RhCo3Ni2Pt6 [I4/mmm] / PBEsol+DMFT / calculated VBM–CBM gap 0.00 eV